Computed values

At the r2SCAN+rVV10 level, HgUBr3 (R-3, #148) shows a magnetisation of 0.19 T.
According to DFT (r2SCAN), U2SnN2 (I4/mmm, #139) has a magnetisation of 0.36 T and a spin polarisation at Fermi level of 78 %.
At the r2SCAN+U level, SrCa7Mn7TiO22 (Cm, #8) shows a magnetisation of 0.46 T and a spin polarisation at Fermi level of 100 %.
At the DFT (r2SCAN) level, Sr3MgGa3 (Cmcm, #63) shows a magnetisation of 0.004 T and a spin polarisation at Fermi level of -25 %.
At the DFT (r2SCAN) level, NiPd14Pt (Amm2, #38) shows a magnetisation of 0.35 T and a spin polarisation at Fermi level of -70 %.
According to DFT (r2SCAN), Y2Fe3Ni (R-3m, #166) has a magnetisation of 0.74 T and a spin polarisation at Fermi level of -52 %.
According to DFT (r2SCAN), Ba5Sr2Zn (Pbam, #55) has a magnetisation of 0.023 T and a spin polarisation at Fermi level of 25 %.
At the DFT (r2SCAN) level, Fe4Co3 (R-3m) shows a magnetisation of 2.43 T and a spin polarisation at Fermi level of -42 %.